Computed values

Within r2SCAN+D3(BJ), Fr2AsOCl3F2 in Cm (remark: doubtful) is found to have a harmonic mean of the directional hole effective masses of 5.763 m_0.